{"compound": "Sr3Ca12Y", "space_group": "P4/mmm", "method": "r2SCAN", "log moment slope with log volume": 0.20, "hydrostatic bulk modulus [GPa]": 17.4}
{"compound": "Ba5Pd2Bi", "space_group": "I4/mcm", "method": "r2SCAN", "energy of formation [eV/atom]": -0.7}
{"compound": "AgZnAl2", "space_group": "C2/m", "method": "r2SCAN", "nearest neighbours (Ag–Al) [Å]": 2.73, "nearest neighbours (Zn–Al) [Å]": 2.73}
{"compound": "triclinic WLiNa3O5", "space_group": "P-1, no. 2", "method": "r2SCAN", "electron density of states mass [m_e]": 7.8, "effective density of conduction states at 300 K [per cm³]": 5.5e+20, "distance to the next conduction band [eV]": 0.03, "hole mass [m_e]": 4.7, "hole density of states mass [m_e]": 8.8, "effective density of valence states at 300 K [per cm³]": 6.5e+20}